Computed values

Ga5 In1 S1 Se5 (Cm, No. 8), V_Se^{0} defect (site 1 of 5), 36-atom cell / rVV10 / computed gap between filled and empty levels 0.161 eV